Computed values

Formula	System	Method	Remark	Length of the O–Zr bond [Å]	O–Zr bond length to the adsorbate [Å]
OH-terminated m-ZrO2(-111) (4.5 bridging OH nm⁻²)	surface O atom (bonded to Zr, and to Zr of the adsorbate; 0.6 Å above the adsorbate-free surface's top heavy atom; one of 2 alike) beside the adsorbed product of the step O-H* + (O)2Zr(NMe2)2* → (O)3Zr(NMe2)* + HNMe2 (earlier: Zr(NMe2)4 binds at O-H and loses NMe2 as HNMe2, then the grafted group loses NMe2 as HNMe2 to another O-H), coverage 0.75 per nm²	r2SCAN+rVV10	the product may have lower forms	2.03	1.90